First-principles data

Task: estimate the r2SCAN+rVV10 result for the reaction O-SiH(NMe2)2* + NH3 → O-SiH(NH2)(NMe2)* + HNMe2 (co-reactant's ligand exchange; following O-H* + SiH(NMe2)3 → O-SiH(NMe2)2* + HNMe2; the grafted Si is bonded to one O of the surface) on SiO2(101) surface (α-cristobalite) bearing 4.9 OH/nm² as single silanols (cell cross-section 1.63 nm² parallel to the surface) (remark: this method missed its lab check on barriers; a higher saddle may lie on the way; the saddle covers only a later part of the step; the saddle may be that of another motion).
Answer: ΔE‡ (from the adsorbed state) 0.72 eV, TS energy vs. separated reactants 0.02 eV, reverse barrier from the adsorbed products 0.54 eV and ΔE‡_overall, largest rise from any state to a subsequent one, desorption step included 0.96 eV

Task: estimate the RPBE//r2SCAN+rVV10 result for the reaction SiH3CH3(g) → SiH2CH3* + H* (dissociative adsorption) at facing atoms of two dimer rows (bare Si and bare Si) on 2×1-reconstructed clean Si(001) (cell cross-section 2.36 nm² parallel to the surface) (remark: r2SCAN+rVV10 missed its lab check on barriers; a lower path may exist; a state with two lone dangling bonds may have a lower, spin-polarized form).
Answer: ΔE‡ (from the adsorbed state) 0.15 eV, TS energy vs. separated reactants 0.23 eV, backward reaction barrier 1.48 eV and effective energy barrier (largest climb from any state to any later state on the path) 0.23 eV